Calculated properties

## amorphous SiO2 with 1.4 free OH groups per square nanometre, top Si atom (originally bonded to 4 O) carrying 3 CH3COO (the surface has 3 H on its O atoms), simulation cell with a 1.45 nm² cross-section parallel to the surface
r2SCAN+rVV10 results
remark: a state may be metastable; another bridge of the slab opens too; one patch of a glass that a learned potential made; the site is in a strained three-membered ring; the surface is metastable, as it has a lower form
Bader charge of the Si atom: 3.33 e
total Bader charge of the ligands: -2.49 e
outward displacement of the Si atom: 1.56 Å
length of the Si atom's shortest bond to the surface: 1.59 Å
number of the Si atom's remaining bonds to the surface: 1